Simulation summary

Compound  System  Functional  Remark  Result
a-Si3N4 surface at coverages of 4.3 nm⁻² for NH2 and 4.3 nm⁻² for NH  surface N atom (bonded to 3 Si; 3.6 Å below the adsorbate-free surface's top heavy atom) beside reacted MeSO3H (split into CH3O3S (on Si) and H (on N)), coverage 0.86 per nm²  r2SCAN+rVV10  one small patch, and a learned potential made the glass; the surface is metastable, as it has a lower form; other products may be lower  distance from N to its nearest bonded Si neighbour 1.74 Å; d_max(N–Si) 1.81 Å
Cl-terminated Si(100)-(2×1) (one Cl per dimer atom)  N atom (bonded to 2 Si of the surface) of reacted NF3 (split into N (on Si) and 3 × F (on Si)), coverage 0.85 per nm²  r2SCAN+rVV10  other products may be lower  shortest N–Si bond length to the surface 1.61 Å; longest N–Si bond length to the surface 1.67 Å; height along the surface normal, measured from the adsorbate-free slab's topmost heavy atom -2.0 Å